Simulation summary

the reaction Ir(CH2CHCH2)2* → Ir(CH2CHCH2)(CH2CHCH)* + H* on Ir(100) | harmonic transition-state theory on rev-vdW-DF2 (remark: this method missed its lab check on barriers) | decadic logarithm of the forward rate coefficient in s⁻¹ at 200 °C 10.1 | decadic logarithm of the forward rate coefficient in s⁻¹ at 300 °C 10.6 | decadic logarithm of the forward rate coefficient in s⁻¹ at 400 °C 10.9 | log10 of the backward rate constant in site⁻¹ s⁻¹ at 300 °C and unit coverages 6.1
Al(CH3CH(CH2)CH3)F2* → AlF2* + CH3CH(CH2)CH3* on the Al-terminated D0_23-ZrAl3(110) surface | harmonic transition-state theory on optB88-vdW//rev-vdW-DF2 (remark: the same calculation in rev-vdW-DF2 missed its lab check on barriers) | decadic logarithm of the forward rate coefficient in s⁻¹ at 200 °C 6.4 | decadic logarithm of the forward rate coefficient in s⁻¹ at 300 °C 7.6 | decadic logarithm of the forward rate coefficient in s⁻¹ at 400 °C 8.4 | log10 of the backward rate constant in site⁻¹ s⁻¹ at 300 °C and unit coverages 10.9 | common logarithm of the reaction probability per molecule striking the surface from the gas at 300 °C 0.0
the reaction HCOOH* → HCOO* + H* on Rh(111) precovered with 1.9 acac per nm², 1.57 nm² cell, acac: acetylacetonate | harmonic transition-state theory on rev-vdW-DF2 (remark: this method missed its lab check on clean surfaces' barriers) | decadic logarithm of the forward rate coefficient in s⁻¹ at 200 °C 11.9 | decadic logarithm of the forward rate coefficient in s⁻¹ at 300 °C 12.1 | decadic logarithm of the forward rate coefficient in s⁻¹ at 400 °C 12.3 | log10 of the backward rate constant in site⁻¹ s⁻¹ at 300 °C and unit coverages 7.2
dissociation step *Al(CH3)3 → *Al(CH3)2 + *CH3 on F/Ru(0001) with 11.8 F atoms per nm² already on the surface, cell cross-section 1.02 nm^2 | harmonic transition-state theory on r2SCAN+rVV10//rev-vdW-DF2 (remark: the same calculation in rev-vdW-DF2 missed its lab check on clean surfaces' barriers; it may split as it lands; no saddle, as the path falls straight to the products; may be too fast, as any rise to the separated fragments isn't counted) | decadic logarithm of the forward rate coefficient in s⁻¹ at 200 °C 12.1 | decadic logarithm of the forward rate coefficient in s⁻¹ at 300 °C 12.6 | decadic logarithm of the forward rate coefficient in s⁻¹ at 400 °C 12.9
loss of one O atom from adsorbed MoOCl4 to the Mo(110) surface, leaving MoCl4* and O*, at a CO precoverage of 10.7 per nm², cell cross-section 1.12 nm^2 | harmonic transition-state theory on rev-vdW-DF2 (remark: this method missed its lab check on clean surfaces' barriers; a pose with a barely broken bond is lower; an adsorbed state may be short-lived; it may split as it lands; the layer rearranges into a higher form than its reference, and a lower one may exist; only an estimate, as no saddle converged) | decadic logarithm of the forward rate coefficient in s⁻¹ at 200 °C 10.0 | decadic logarithm of the forward rate coefficient in s⁻¹ at 300 °C 10.1 | decadic logarithm of the forward rate coefficient in s⁻¹ at 400 °C 10.1